DFT results

Crystal	Space group	Functional	Lowest zone-center optical phonon frequency (negative if imaginary) [cm^-1]
TiZrPtS6	P3m1	rVV10	17.39